Simulation summary

Q: What does DFT-r2SCAN give for cubic perovskite BaSiO3?
A: The energy of formation is -2.72 eV per atom.
Measurements on BaSiO3 (P212121) find a formation enthalpy of -1623.6 kJ/mol, or -3.3655 eV/atom (298 K).

Q: What does DFT-r2SCAN give for orthorhombic Ag3Mg2Ba (Cmcm, no. 63)?
A: The energy of formation is -0.21 eV per atom.

Task: estimate the DFT-r2SCAN result for hexagonal Pt3Ac (P63/mmc, no. 194).
Answer: energy of formation -0.97 eV per atom

Task: estimate the DFT-r2SCAN result for monoclinic Sc2Dy3S7 (C2/m, no. 12).
Answer: energy of formation -2.33 eV per atom

Task: estimate the DFT-PBEsol result for orthorhombic Ga9Mg2La3 (Immm, no. 71).
Answer: energy of formation -0.55 eV per atom

Q: What does DFT-r2SCAN give for beta1-Ni3Si?
A: The energy of formation is -0.43 eV per atom.
In the lab, it shows a formation enthalpy of -35.5 kcal/mol, or -0.385 eV/atom (β', cubic).

Q: What does r²SCAN+rVV10 give for trigonal In2Sc4O9 (P-3c1, no. 165)?
A: The energy of formation is -3.20 eV per atom.

Task: estimate the DFT-r2SCAN result for hexagonal InPt2Y (P63/mmc, no. 194).
Answer: energy of formation -1.09 eV per atom

Task: estimate the DFT-r2SCAN result for monoclinic BiRbO2 (C2/c, no. 15).
Answer: energy of formation -1.45 eV per atom

Task: estimate the DFT-r2SCAN result for BeCN2 (I-4m2).
Answer: energy of formation -0.54 eV per atom

Task: estimate the DFT-r2SCAN result for orthorhombic AlMn5 (Cmmm, no. 65) (NM calculation).
Answer: energy of formation 0.33 eV per atom

Task: estimate the r²SCAN+rVV10 result for tetragonal InZr2Sc (P4/mmm, no. 123).
Answer: energy of formation -0.30 eV per atom

Q: What does DFT-r2SCAN give for BaPd2Sn (Pmmn)?
A: The energy of formation is -0.74 eV per atom.

Task: estimate the DFT-r2SCAN result for tetragonal Sc2AsS (I41/amd, no. 141).
Answer: energy of formation -1.88 eV per atom

Q: What does DFT-r2SCAN give for tetragonal Al4ThC4 (I4/m, no. 87)?
A: The energy of formation is -0.33 eV per atom.

Q: What does HSE06+D3 give for tetragonal ZnAg2SiTe4 (I-4, no. 82)?
A: The energy of formation is -0.20 eV per atom.

Q: What does DFT-HSE06 give for rhombohedral SnMnF6 (R-3, no. 148)?
A: The energy of formation is -2.76 eV per atom.

Task: estimate the DFT-r2SCAN result for rhombohedral TaZr3C2N2 (R-3m, no. 166).
Answer: energy of formation -1.43 eV per atom

Q: What does r²SCANh give for trigonal Ta2BaO6 (P-31m, no. 162)?
A: The energy of formation is -3.28 eV per atom.

Q: What does DFT-r2SCAN give for orthorhombic Ni2Mn (Immm, no. 71)?
A: The energy of formation is -0.12 eV per atom.

Task: estimate the r²SCAN+U result for Mn2Cr3O12 (P21/c).
Answer: energy of formation -1.72 eV per atom

Q: What does HSEsol give for cubic CdMg3Te4 (P-43m, no. 215)?
A: The energy of formation is -0.90 eV per atom.

Task: estimate the r²SCAN+U+rVV10 result for inverse trirutile WCr2O6 (P42/mnm, no. 136).
Answer: energy of formation -2.33 eV per atom

Task: estimate the r²SCAN+rVV10 result for rhombohedral NdNa3Br6 (R-3, no. 148).
Answer: energy of formation -1.91 eV per atom

Task: estimate the r²SCANh result for rhombohedral Ga4CdAs4S (R3m, no. 160).
Answer: energy of formation -0.55 eV per atom

Q: What does DFT-r2SCAN give for tetragonal PaDyO4 (I41/amd, no. 141)?
A: The energy of formation is -4.04 eV per atom.

Q: What does r²SCAN+U give for tetragonal VGaMgO4 (P4122, no. 91)?
A: The energy of formation is -2.60 eV per atom.

Q: What does DFT-r2SCAN give for cubic Ru6Nb2B (Fm-3m, no. 225)?
A: The energy of formation is -0.32 eV per atom.

Task: estimate the r²SCAN+U result for triclinic Fe15O16 (P1, no. 1).
Answer: energy of formation -1.43 eV per atom

Q: What does DFT-r2SCAN give for monoclinic Mo4Y2O15 (P21/c, no. 14)?
A: The energy of formation is -2.61 eV per atom.

Task: estimate the r²SCAN+U result for Li4V3OF11 (P1).
Answer: energy of formation -3.12 eV per atom

Q: What does DFT-r2SCAN give for tetragonal CdPt7Sb2 (I4/mmm, no. 139)?
A: The energy of formation is -0.31 eV per atom.